Simulation summary

Q: What does MEAM (force field) give for Fe6Co2MnNi (I4mm) (I4mm order with 71% unlike pairs)?
A: The transverse speed of sound in a polycrystal is 2.994 km/s and the elastic Debye temperature is 440.0 K.